First-principles data

Task: estimate the PBEsol on r²SCAN geometries result for Mg on Ru's site in amorphous Ru80P20 (mean over sites) (remark: the same calculation in r2SCAN missed its lab check; a learned potential made the glass; other atoms move most in some hops; some hops end in hardly any well; only 2 sites gave a value; sites were chosen for an easy hop of the host's atom).
Answer: activation energy of the vacancy hop relative to that of Ru itself (difference in barriers minus vacancy binding) -1.13 eV

Q: What does r2SCAN give for Bi on Ru's site in amorphous Ru80P20 (mean over sites) (remark: this method missed its lab check; a learned potential made the glass; some hops end in hardly any well; some hops differ from the host atom's; only 2 sites gave a value; sites were chosen for an easy hop of the host's atom)?
A: The activation energy of the vacancy hop relative to that of Ru itself (difference in barriers minus vacancy binding) is -1.27 eV.